Calculated properties

* bare TiN(100) slab, Mo(CO)6 adsorbed on a full inhibitor layer of butanal (bound by butanal → C4H7O* + ½ H2; 5.6 per nm²), slab cell with a surface area of 1.78 nm²: rev-vdW-DF2//r2SCAN+rVV10 (remark: not checked against measurements) molecular adsorption energy (negative if bound) -0.44 eV
* hydroxylated monoclinic HfO2(-111) slab with a terminal OH density of 2.3 nm⁻² and a bridging OH density of 2.3 nm⁻², MoO2Cl2 adsorbed on a full inhibitor layer of butanethiol (bound by BuSH + OH* → C4H9S* + H2O; 3.8 per nm²), less one molecule per cell,, slab cell with a surface area of 1.31 nm²: r2SCAN+rVV10 (remark: not checked against measurements) molecular adsorption energy (negative if bound) -2.00 eV